Crystal & Symmetry & Case & Method & Remark & Result \\
\hline
Ag4 Al3 Cu1 & P2/m & neutral Ag vacancy (V$_{\mathrm{Ag}}$) (next to 4 Ag, 4 Al and 4 Cu), 32-atom simulation cell & r2SCAN+D3(BJ)+SOC & - & DOS within ~0.4 eV of E$_F$ 0.254 states/eV per atom \\
rutile-type IrO$_2$ & - & - & HSE & - & DOS within ~0.4 eV of E$_F$ 0.369 states/eV per atom \\
Al5 Rh1 Zr1 & P4/mmm & neutral Rh vacancy (V$_{\mathrm{Rh}}$), 28-atom simulation cell & HSE03 & - & DOS within ~0.4 eV of E$_F$ 0.286 states/eV per atom \\
Au6 Ga1 Zn1 & C2/m & neutral Au vacancy (V$_{\mathrm{Au}}$) (next to 8 Au, 2 Ga and 2 Zn), 32-atom simulation cell & N12 & doubtful & DOS within ~0.4 eV of E$_F$ 0.274 states/eV per atom \\
Cr5 N4 Ta3 & P4mm & - & MS1 & doubtful & DOS within ~0.4 eV of E$_F$ 0.311 states/eV per atom; spin polarization ratio near the Fermi energy -14.89 %; largest local spin magnetic moment μ$_{spin}$ 2.477 Bohr magnetons \\
Al1 Cu3 Ga4 La2 & P$\bar{4}$m2 & neutral Cu vacancy (V$_{\mathrm{Cu}}$) (4-fold site), 30-atom simulation cell & HSEsol & - & DOS within ~0.4 eV of E$_F$ 0.387 states/eV per atom \\
N1 O1 Zr3 & R3c & - & WC & - & DOS within ~0.4 eV of E$_F$ 0.453 states/eV per atom \\
Al1 Ni1 Ru2 Ti2 & P3m1 & neutral Al antisite on the Ti site (Al$_{\mathrm{Ti}}$) (next to 3 Al, 3 Ni, 5 Ru and 3 Ti), 36-atom simulation cell & SCAN+rVV10 & - & DOS within ~0.4 eV of E$_F$ 0.642 states/eV per atom \\
Co2 In1 U2 & P4/mbm & Zn substitutional on In (Zn$_{\mathrm{In}}$), 25% Zn substitution & HSE & - & DOS within ~0.4 eV of E$_F$ 0.722 states/eV per atom \\
TiNbW2N4 & Amm2 & neutral W vacancy (site 2 of 2), 24-atom cell & r²SCAN & - & DOS within ~0.4 eV of E$_F$ 0.214 states/eV per atom \\
Sc4Ir3Ag & R-3m & - & GGA-PBEsol & - & DOS within ~0.4 eV of E$_F$ 0.470 states/eV per atom \\
As1 Pt4 S6 Se5 Zr2 & Cm & two solute atoms far from each other & rVV10 & - & DOS within ~0.4 eV of E$_F$ 0.239 states/eV per atom \\
Si7 Zr10 & P$\bar{3}$1m & neutral C in an interstitial position (C$_{\mathrm{i}}$), 34-atom simulation cell & r²SCAN & - & DOS within ~0.4 eV of E$_F$ 0.568 states/eV per atom \\
Co3 Pd2 & P3m1 & Fe substitutional on Co (Fe$_{\mathrm{Co}}$) (site 6 of 6), 16.7% Fe substitution & DFT-LDA & - & DOS within ~0.4 eV of E$_F$ 1.002 states/eV per atom; spin polarization ratio near the Fermi energy -49.46 %; net spin magnetisation per cell 12.51 Bohr magnetons; largest local spin magnetic moment μ$_{spin}$ 2.846 Bohr magnetons \\
As2 Ga2 In5 Sb5 & R3m & neutral Sb vacancy (V$_{\mathrm{Sb}}$) (site 3 of 5), 42-atom simulation cell & r2SCAN+D3(BJ)-ATM & - & DOS within ~0.4 eV of E$_F$ 0.096 states/eV per atom \\
O1 Ti3 Zn1 & Cmcm & neutral O vacancy (V$_{\mathrm{O}}$), 30-atom simulation cell & HISS & - & DOS within ~0.4 eV of E$_F$ 0.448 states/eV per atom \\
Co5 Zr1 & F$\bar{4}$3m & neutral Zr vacancy (V$_{\mathrm{Zr}}$), 24-atom simulation cell & GAM & - & DOS within ~0.4 eV of E$_F$ 1.442 states/eV per atom; spin polarization ratio near the Fermi energy -73.47 %; net spin magnetisation per cell 31.69 Bohr magnetons; largest local spin magnetic moment μ$_{spin}$ 1.932 Bohr magnetons \\
Al5 In1 Sc6 & Immm & - & DFT-LDA & - & DOS within ~0.4 eV of E$_F$ 0.583 states/eV per atom \\
C3 Cu2 S3 & P$\bar{1}$ & Ge substitutional on C (Ge$_{\mathrm{C}}$) (site 3 of 3), site fraction 1/12 & GGA-PBEsol & doubtful: the average over energy may be far from the value at the Fermi level itself, and can even change the other way & DOS within ~0.4 eV of E$_F$ 0.222 states/eV per atom \\
Hf1 K2 O6 Ta1 & Fm$\bar{3}$m & - & r²SCAN & - & DOS within ~0.4 eV of E$_F$ 0.487 states/eV per atom \\
B2 NiMn & Pm-3m & Co substituting for Mn, 1 in 16 & SOGGA & - & DOS within ~0.4 eV of E$_F$ 0.822 states/eV per atom; spin polarization ratio near the Fermi energy -48.61 %; net spin magnetisation per cell 67.63 Bohr magnetons; largest local spin magnetic moment μ$_{spin}$ 3.500 Bohr magnetons \\
Ag2 Au1 Ca4 In1 & R$\bar{3}$m & - & HSE & - & DOS within ~0.4 eV of E$_F$ 0.450 states/eV per atom \\
Hf4ZrS9Te & P3m1 & neutral S vacancy (site 5 of 9), 45-atom cell & r2SCAN+rVV10+SOC & - & DOS within ~0.4 eV of E$_F$ 0.284 states/eV per atom \\
Fe1 Ga7 N1 & I4mm & - & r²SCAN & - & DOS within ~0.4 eV of E$_F$ 0.419 states/eV per atom; spin polarization ratio near the Fermi energy -27.94 %; largest local spin magnetic moment μ$_{spin}$ 2.935 Bohr magnetons \\